First-principles data

* KMgVCl6 (C2/c): r2SCAN+U+rVV10 nearest neighbours (V–Cl) 2.38 Å, nearest neighbours (Mg–Cl) 2.48 Å, nearest neighbours (K–Cl) 3.07 Å
* Pt4PdSb (P-1): DFT-r2SCAN field gradient Vzz (Pd) 4.43 ×10²¹ V/m², field gradient's asymmetry (Pd) 0.66, quadrupole coupling size (Pd) 70.6 MHz, highest NQR line (Pd) 19.8 MHz, field gradient Vzz (Sb) -10.8 ×10²¹ V/m², field gradient's asymmetry (Sb) 0.48